First-principles data

1. HfO2 (hafnium(IV) oxide) in Pca2_1, W at the Hf position, total magnetization (μB): 2 for q = 0, 3 for q = -1: HISS (remark: a lower electronic state was found; such values missed their lab check) reorganisation energy λ for q = 0, starting at the q = -1 equilibrium geometry 1.50 eV, Huang–Rhys factor in charge state 0, starting from the geometry of charge state -1 45, effective mode energy in charge state 0, one-dimensional 0/-1 configuration coordinate 29 meV, reorganisation energy λ for q = -1, starting at the q = 0 equilibrium geometry 1.51 eV, Huang–Rhys factor in charge state -1, starting from the geometry of charge state 0 54, effective mode energy in charge state -1, one-dimensional 0/-1 configuration coordinate 24 meV
2. GaN(10-10) slab with a single H adsorbed on every top-layer N and a single NH2 on every top-layer Ga, band of the rock of CH3 bonded to Si (the highest in wavenumber of 3 such; 3 modes per cell) at the reacting site after the step N-H* + SiMe3(NMe2) → N-SiMe3* + HNMe2, cell area 1.0 nm²: DFT (PBEsol) (remark: another conformer than in r2SCAN+rVV10; the product may have lower forms) mean harmonic wavenumber weighted by IR intensity 815 1/cm
3. gas-phase silylation TaH3Cp2 + Si2H6 → TaH2(SiH3)Cp2 + SiH4: transition-state theory with Eckart tunneling on PBE0-D3(BJ)//ωB97X-D3(BJ) (remark: not checked against measurements) log10 k at 100 °C (high-pressure limit, k in cm³ molecule⁻¹ s⁻¹) -38.6, log10 k at 200 °C (high-pressure limit, k in cm³ molecule⁻¹ s⁻¹) -33.6, log10 k at 300 °C (high-pressure limit, k in cm³ molecule⁻¹ s⁻¹) -30.3, log10 k at 400 °C (high-pressure limit, k in cm³ molecule⁻¹ s⁻¹) -27.9
4. GaAs (gallium monoarsenide) in F-43m, full screw dislocation, Burgers vector 1/2⟨110⟩, line along ⟨110⟩, core structure: glide set, reconstructed with a double period, dipole array with cores 20 Å apart: dielectric-dependent r2SCAN hybrid on r2SCAN geometries (remark: not checked against measurements) dislocation energy per unit length, including core and elastic contributions 0.831 eV/Å
5. perovskite BaZrO3 with 6 Sn for Zr in 8 formula units, one quasi-random cell, stress-free, space group P4/mmm: r2SCAN+rVV10 (remark: not checked against measurements) fraction of O character at the top of the valence band 0.99, normalized projection of the CBM onto Sn atoms 0.53, normalized projection of the CBM onto O atoms 0.39, normalized projection of the CBM onto Zr atoms 0.08
6. amorphous In-Ga-Zn oxide (In:Ga:Zn = 2:3:1), Ga atom (with a share of the trapped electrons; neighbours O at 1.82, 1.87 and 1.99 Å; nearest metal In at 2.71 Å; 1.54 Å from the defect) at an O vacancy (charge 0; the missing O was bonded to 2 In and 1 Ga; nearest metals Ga at 1.5 Å, In at 1.7 Å, In at 2.5 Å, Ga at 2.8 Å and Zn at 3.1 Å): LAK on r2SCAN geometries (remark: such values missed their lab check; a learned potential made the glass) ⁷¹Ga quadrupolar coupling constant C_Q 22.3 MHz, asymmetry parameter η of the electric field gradient tensor 0.12
7. (111) facet of CaF2, reaction Ca* + TMEDA(g) → Ca(TMEDA)* (TMEDA = tetramethylethylenediamine) at a top Ca atom (originally bonded to 7 F), 1.52 nm² surface cell: RPBE//r2SCAN+rVV10 (remark: not checked against measurements) reaction energy of the ligand's uptake 0.38 eV
8. H2O on Cl-precovered Ru(0001) (6.9 Cl/nm²), surface cell area 1.02 nm²: rev-vdW-DF2 (remark: this method missed its lab check on clean surfaces) ΔE_ads (negative for stable adsorption) -0.73 eV, shift in adsorption energy vs. the clean surface (positive if weaker) -0.12 eV
9. SiH3CH3(a) → SiH2CH3(a) + H(a) on Si-terminated TaSi2(10-12) predosed to a coverage of 17.7 Ta atoms/nm², surface cell area 1.53 nm²: rev-vdW-DF2 (remark: the layer has a lower arrangement that the search missed; further bonds break past the saddle) transition-state Si–H bond length for the bond being broken 2.23 Å, transition-state imaginary-mode wavenumber with immobile slab atoms, sign dropped 182 1/cm, Bader charge on the adsorbate in the transition state (net) -1.13 e, ZPE correction to Ea,fwd -0.03 eV
10. Pb2ZrTiO6 in R3m, Co on Zr's site: r2SCAN with HSE06 band edges (remark: less sure for a partly filled d or f shell; the host's gap is unsure; this method missed its lab check) charge-state transition level (-3/-2) referenced to the VBM 3.13 eV, charge-state transition level (-3/-2) under the CBM 0.75 eV
11. hydroxylated (101) face of α-cristobalite SiO2 with 4.9 OH nm⁻² present as single silanols, band of the bend of OH bonded to Si (mixed with the Si-O stretch of OH bonded to Si; motion of the slab's own bonds; the lower in wavenumber of 2 such; one mode per cell) at the reacting site before the step O-SiMe3* + HfCl4 → O-HfCl3* + SiMe3Cl (earlier: SiMe3(NMe2) binds at O-H and loses NMe2 as HNMe2), cell area 1.6 nm²: r2SCAN+rVV10 proportion of the band due to the named motion 39 %
12. amorphous In-Ga oxide (In:Ga = 2:1), Ga atom (bonded to 5 O; 2.62 Å from the defect) at interstitial H (charge -1; as H on metal; nearest metals In at 1.9 Å, In at 1.9 Å, Ga at 2.6 Å, In at 3.2 Å and Ga at 3.3 Å): HSE06 on r2SCAN geometries (remark: such values missed their lab check; a learned potential made the glass; usually not the lowest form at this charge; includes a lasting rearrangement of the glass) ⁷¹Ga quadrupolar coupling constant C_Q -19.7 MHz
13. bare WC(0001), ending in W, ordered monolayer of the thiol C10H5F17S (R-SH → RS* + ½ H2, R = 1H,1H,2H,2H-perfluorodecyl), 2.73 molecules per nm², 1 per cell: optB88-vdW on rev-vdW-DF2 geometries (remark: this kind of calculation missed its lab check; such changes were mostly too negative; noisy by about 0.05 eV) work function change upon coating -1.31 eV
14. dangling bond on an N atom bonded to two Si and one Ga, near Si3N4/polar-GaN interfaces, 1.3 Å into the amorphous Si3N4 from interface 1, the Ga face, (0001), of GaN against Si3N4, Fermi level at the VBM of GaN, against H2 molecules: r2SCAN meta-GGA (remark: one site in one model; the carrier is trapped on other atoms nearby; not checked against measurements) formation energy in charge state 0, referenced to the H-passivated site 2.03 eV
15. orthorhombic antipolar Hf0.5Zr0.5O2 (space group No. 61, Pbca) containing praseodymium on 6.25% of its cation sites and charge-balancing oxygen vacancies on 1.56% of its O sites, no applied stress, one SQS realization with cell contents Hf15Zr15Pr2O63: r2SCAN+rVV10 effective coordination number of praseodymium 6.5, average bond distance of Pr to its bonded neighbors 2.358 Å, effective coordination number of hafnium 6.8, average bond distance of Hf to its bonded neighbors 2.134 Å, effective coordination number of zirconium 6.7, average bond distance of Zr to its bonded neighbors 2.146 Å
16. α-aluminum(III) oxide, complex formed by Si at the Al position and Mg at the Al position, charge -1, spin 1/2, about C1 symmetry, nucleus: Si with 3 O at 1.69 to 1.74 Å, part of the defect and with the most spin: PBEsol on HSE06 geometries (remark: this charge is never the stable one) net unpaired spin inside the atomic Voronoi polyhedron 0.464 electrons
17. low-density non-crystalline InGaZnO4 (mass density 5.24 g/cm³), O atom (bonded to 2 In and 1 Zn; to 1 In and 2 Zn without the defect; 2.77 Å from the defect) at an O vacancy with one H 3.7 Å away (charge -1; as H on metal; the missing O was bonded to 1 In and 2 Zn; the metals nearest to the vacant site are In at 1.7 Å, Zn at 1.8 Å, Zn at 1.9 Å, Zn at 2.5 Å and Zn at 3.2 Å): r2SCAN meta-GGA (remark: not checked against measurements; a learned potential made the glass; metals trap two of the electrons, and in HSE06 such forms are almost never as stable as charge +1; without the cell's charged background, about 0.2 eV higher per unit of positive charge; with the core hole its sign may differ) initial-state O 1s core-level shift (CLS) from the mean O binding energy in the defect-free film -0.15 eV, O 1s binding energy shift without final-state effects, relative to the same atom in the absence of the defect 0.08 eV
18. aqueous-phase [Fe(C7H6N2)(H2O)5]3+, octahedral, sextet, ligand bound by 1 ring N, protonated at ring N; ligand, in any protonation state: benzimidazole: B3LYP-D4/C-PCM with no outer waters oxygen–hydrogen bond length for the most positive hydrogen 0.973 Å, vibrational zero-point energy 642.7 kJ/mol, coordination number of Fe 6
19. wet-etch step in which aqueous F⁻ breaks the Mo-O bond of the MoO3 cluster model MoO2(OH)-OMoO2OH, no added explicit waters, c(etchant) = 1 mol dm⁻³, path starting with coordination of the new group to the metal: LC-ωPBE-D3(BJ)/SMD//B3LYP-D4 (remark: this method missed its lab check; includes the metal's uptake of water; the metal may hold too few waters; with so few waters the separated reactants lie too high, so the etchant seems too reactive; forms with a further bridge, which can be much lower, were left out) ΔGRC relative to isolated reactants (T = 25 °C) -80.6 kJ/mol, Gibbs energy of activation for TS1 measured from the separated reactants (Mo-F formation and H transfer, 25 °C) -66.4 kJ/mol, relative Gibbs energy ΔG of the intermediate (bond uncleaved, incoming non-water group bound to the metal, 25 °C, separated reactants as zero) -94.5 kJ/mol, Gibbs free energy of the product complex relative to the separated reactants at 25 °C -85.8 kJ/mol
20. β-Si3N4(0001) with 6.0 F and 6.0 NH per nm², C atom (bonded to 3 H and Al; one of 3 alike) of intact adsorbed AlMe3, coverage 0.67 per nm²: PBEsol ΔSCF on r2SCAN+rVV10 geometries (remark: not checked against measurements; at best metastable, as a reacted form is lower) chemical shift of the carbon 1s binding energy relative to carbon bound to 3 H and Al in vapour-phase trimethylaluminium -1.32 eV
21. (2×1)-reconstructed Ge(100) with OH/H-capped dimers (one of each per dimer, every OH on the same side of the row) after OH→F exchange of 3.1 per nm², 1.28 nm² surface cell: r2SCAN+rVV10 nbb,broken per simulation cell 0
22. Rh (fcc) sigma-9 (221)[1-10] symmetric tilt boundary containing Ru, most stable site, solute coverage of 1 atom per 0.87 nm²: r2SCAN meta-GGA d_min(Ru-Rh) at the Ru solute 2.65 Å, QTAIM charge of the Ru solute 0.27 e, local magnetic moment of the Ru solute from Hirshfeld analysis 0.00 μ_B, Voronoi volume of the Ru solute 13.5 Å3
23. β-gallium sesquioxide, As interstitial, q = +5, defect density 1×10²⁰ cm⁻³, without phonon-carrier scattering, orientational average: r2SCAN + T-matrix and Boltzmann transport (remark: this method missed its lab check on dopants that give free carriers; the defect's scattering is probably a little low) lattice thermal conductivity κL at 300 K with the defect modeled as a massless force-constant perturbation 11.6 W m⁻¹ K⁻¹
24. HfZrO4 (hafnium zirconate) in Pc, complex formed by Sr at the Hf position and Sc at the Hf position, polar orthorhombic phase, Hf and Zr in alternate (001) planes, charge 0, spin 1/2, about C1 symmetry, nucleus: Zr with 7 O at 2.02 to 2.32 Å, 2.12 Å from the atom with the most spin: r2SCAN on HSE06 geometries (remark: a lower, rearranged state exists; the isotropic part lacks core polarization; in a test radical the isotropic part was over 25% off the all-electron value) ⁹¹Zr anisotropic hyperfine coupling constant b (A∥ = a + 2b) 0.82 MHz
25. glassy HfAl2O5, reaction Hf-O + H2 → Hf-H + H-O of one molecule with one Hf-O bond, one typical site with d(Hf–O) = 2.11 Å, CN(attacked Hf) = 8 O, CN(leaving O) = 2 Al + 1 Hf, angles at O = 106° and 113° to this bond: r2SCAN+rVV10 (remark: a learned potential made the glass; other bonds change too; the attacked bond doesn't fully break) ZPE(TS) − ZPE(free gas) − ZPE(empty glass) 0.19 eV, change in zero-point energy on reaction (from the free molecule and the empty glass) 0.27 eV
26. Al1 Ga3 P4 in P-43m, Er at the Al position, atomically ordered alloy, each species in equilibrium with its pure elemental phase: HSE06 hybrid DFT (remark: the guest's 4f shell is frozen; not checked against measurements) ΔHf (EF = E_VBM + Eg/2) 0.33 eV, energetically most favorable charge state, Fermi level halfway between VBM and CBM 0.00 e, defect formation energy at the valence band maximum (q = 0) 0.33 eV
27. a-InGaO (In:Ga = 1:2), Ga atom (with a share of the trapped electrons; neighbours O at 1.87, 1.92 and 1.95 Å; nearest metal Ga at 2.49 Å; 3.81 Å from the defect) at interstitial H (charge -1; as a hydroxyl; nearest metals Ga at 2.4 Å, In at 2.6 Å, Ga at 2.7 Å, Ga at 2.8 Å and Ga at 3.1 Å): r2SCAN meta-GGA (remark: a learned potential made the glass; metals trap two of the electrons, and in HSE06 such forms are almost never as stable as charge +1; includes a lasting rearrangement of the glass) increase in s-electron count within the atomic sphere relative to the same atom without the defect 0.12
28. bixbyite In2O3 exposing an adsorbate-free (111) plane, surface In atom (bonded to 5 O; 0.9 Å below the adsorbate-free surface's top heavy atom) beside intact adsorbed MoF6, adsorbate coverage of 0.56 per nm²: r2SCAN ΔSCF on r2SCAN+rVV10 geometries (remark: its lab check passed, but had no case like this; partly dissociated, with a bond stretched by over 18%; its calibration, in a metal, may not carry over; at best metastable, as a reacted form is lower; a bond of the surface opens) In 3d5/2 BE (vs. E_vac of the adsorbate-free surface, one-point calibration to experiment) 449.43 eV
29. gaseous PCl2(OEt), name: dichloro(ethoxy)phosphine: binary-encounter-Bethe (BEB) theory on G0W0 levels//ωB97X-D3(BJ) (remark: not checked against measurements) total electron ionization cross section at 12 eV 0.326 Å², total electron ionization cross section at 15 eV 2.12 Å², total electron ionization cross section at 20 eV 6.01 Å², total electron ionization cross section at 30 eV 11.7 Å², total electron ionization cross section at 50 eV 16.3 Å², total electron ionization cross section at 70 eV 17.2 Å²
30. α-quartz GeO2 in P3121, Si on Ge's site next to Si on Ge's site, charge 0, C1 symmetry: RPBE at r2SCAN's lattice average distance between the other silicon atom of the defect pair and 4 neighboring oxygen atoms 1.642 Å, mean separation of one of the defect's two silicon atoms from 4 neighbouring oxygen atoms 1.641 Å
31. hydroxylated ZrO2(001) of the monoclinic phase, with 7.5 bridging OH groups per nm², reaction O-H* + InMe3 → O-InMe2* + CH4 (first ligand exchange), 1.07 nm² supercell: HSE06-D3(BJ)//r2SCAN+rVV10 calculated gap between the highest occupied and lowest unoccupied levels of the unreacted thin slab (surface states included) 5.52 eV, pre-reaction HOMO level of the slab relative to E_vac -7.86 eV, pre-reaction slab LUMO (vs. vacuum) -2.35 eV, calculated band gap of the thin slab at the transition state (surface states included) 4.52 eV, calculated post-reaction bandgap of the thin slab with surface states included and any volatile product desorbed 4.83 eV, highest occupied level of the slab relative to the vacuum level after the reaction and removal of any gaseous product -6.95 eV
32. ZrSi2 in Cmcm, Bi migration by the vacancy mechanism, on Si's site, paired with a vacancy of Si, axes c < a < b: r2SCAN meta-GGA (remark: not checked against measurements) solute–vacancy binding enthalpy at 0 K (positive when the pair is bound) 0.38 eV